DFT results

[r2SCAN+rVV10] (001)-oriented SrRuO3/P4mm-PbTiO3/SrRuO3 heterostructure with SrO-terminated electrodes under short-circuit boundary conditions, 17 cation planes thick, ending in TiO2, cubic perovskite SrRuO3 strained to fit the film, abrupt single-domain model, with Sn in place of all the outermost cations at its top interface, polarized toward the top interface (remark: not checked against measurements; a band edge is near the Fermi level in r2SCAN+rVV10, so carriers may spill into the film): film-center-to-bulk ratio of out-of-plane polarization = 40 %